First-principles data

With PET-OMAD-S (machine-learned potential), we obtain for the PbClBr (110) surface (Pnma, No. 62) (thickness t = 3.9 Å) an E_surf of 0.15 J/m2. Calculations on the (001) surface of titanium nickel phosphide (TiNi4P2) (P42/mnm, No. 136) (thickness t = 8.8 Å) with PBEsol yield an E_surf of 2.24 J/m2. Calculations on the (100) surface of HfCoSi (P4/nmm) (7.4 Å film) with r²SCAN+rVV10 yield an E_surf of 2.88 J/m2. With PBEsol, we obtain for the (010) surface of Cs2In2As2O (C2/m) (8.7 Å film) an E_surf of 0.49 J/m2. Calculations on the (110) surface of titanium tantalum carbide (TiTa2C2) (C2/c, No. 15) (thickness t = 13.3 Å) with PBEsol yield an E_surf of 3.66 J/m2. With HSE06, we obtain for the intermetallic ZrPd2Al5 (100) surface (I4/mmm, No. 139) (thickness t = 6.1 Å) (remark: doubtful: it includes the strain energy of another functional's geometry) an E_surf of 1.73 J/m2. With EAM (force field), we obtain for the intermetallic AgCu (001) surface (P21/m, No. 11) (thickness t = 17.9 Å) an E_surf of 1.11 J/m2. Calculations on the (110) surface of Pb2SeTe (P2/m) (7.7 Å film) with HSE06 yield an E_surf of 0.31 J/m2. Calculations on the intermetallic Mg3Y3PdCu2 (10-10) surface (P-62m, No. 189) (thickness t = 6.4 Å) with PBEsol yield an E_surf of 1.26 J/m2. Calculations on the (110) surface of Hf2Pt2InSb (I-42d) (8.9 Å film) with r²SCAN+D3(BJ) yield an E_surf of 2.14 J/m2. With MACE-MPA-0 (machine-learned potential), we obtain for the intermetallic FePt4 (10-11) surface (R-3m, No. 166) (thickness t = 9.4 Å) an E_surf of 2.01 J/m2. With SevenNet-l3i5 (machine-learned potential), we obtain for the intermetallic Mn2CoAl (110) surface (P4mm, No. 99) (thickness t = 8.0 Å) an E_surf of 1.72 J/m2.